crystal, space group, theory, magnetization M [μ_B/atom]
WB2S4, "P6_3/mmc, #194", r²SCAN+rVV10, 0.0